Calculated properties

1. cyclo[CH(CH2CH3)CH2CH2CH2CH2]_ads → cyclo[C(CH2CH3)CH2CH2CH2CH2]_ads + H_ads at the ruthenium (0001) surface: rev-vdW-DF2 breaking C-H bond distance at the TS 1.59 Å, TS imaginary mode frequency with a frozen slab (absolute value) 908 cm⁻¹, net Bader charge of the adsorbate at the transition state -0.14 e, E_ZPE(TS) − E_ZPE(IS) -0.18 eV
2. elementary step CHCHC* + * → CCHC* + H* on Ir(211): rev-vdW-DF2 breaking C-H bond distance at the TS 1.57 Å, TS imaginary mode frequency with a frozen slab (absolute value) 1013 cm⁻¹, net Bader charge of the adsorbate at the transition state -0.57 e, E_ZPE(TS) − E_ZPE(IS) -0.15 eV
3. reaction Rh(cod)(Cp)* → Rh(cyclo[CH2CH2CHCHCH2CHCHCH])(Cp)* + H* on Rh(111) precovered with 7.6 O per nm², 1.57 nm² cell, cod: 1,5-cyclooctadiene: rev-vdW-DF2 (remark: the layer rearranges into a higher form than its reference, and a lower one may exist; the search may have missed a lower arrangement of the layer) breaking C-H bond distance at the TS 1.60 Å, TS imaginary mode frequency with a frozen slab (absolute value) 734 cm⁻¹, net Bader charge of the adsorbate at the transition state 0.63 e, E_ZPE(TS) − E_ZPE(IS) -0.13 eV
4. the reaction Mo((CH3)3CN)* + O* → Mo(CH3C(CH2)(CH3)N)* + OH* on Mo(110): rev-vdW-DF2 (remark: the barrier may be far too high, as the path may not begin at the reactant's lowest pose) breaking C-H bond distance at the TS 1.55 Å, d_TS(H-O), forming bond 1.13 Å, TS imaginary mode frequency with a frozen slab (absolute value) 788 cm⁻¹, net Bader charge of the adsorbate at the transition state -1.78 e, E_ZPE(TS) − E_ZPE(IS) -0.16 eV
5. elementary step CH3C(C)CH2* + * → CH3C(C)CH* + H* on Ni(111): rev-vdW-DF2 breaking C-H bond distance at the TS 1.70 Å, TS imaginary mode frequency with a frozen slab (absolute value) 852 cm⁻¹, net Bader charge of the adsorbate at the transition state -0.65 e, E_ZPE(TS) − E_ZPE(IS) -0.14 eV